Calculated properties

monoclinic Ag4SiGeS6 [Cm, No. 8], pressure: 8 GPa; r2SCAN; direction-averaged hole mass m_h (harmonic mean) 0.905 m_e
trigonal CaZrSeO6 [P312, No. 149], at the lattice parameters of CaZrTeO6; PET-OMat-S (machine-learned potential); incompressibility 70 GPa
MnRhO4 [P21]; LDA; theoretical band gap E_g 0.00 eV
triclinic ZnIn2S2TeSe [P1, No. 1]; PBEsol+U; CBM effective mass 0.13 m_e